Crystal, Space group, Method, Result
Li6LaSb3, R-3m, r2SCAN, D_calc 4.32 g cm⁻³; energy relative to competing phases 4 meV per atom; atomisation energy per atom 3.02 eV atom⁻¹
KHfNbN3, P4/nmm, r2SCAN, net magnetic moment μ 0.0 Bohr magnetons per atom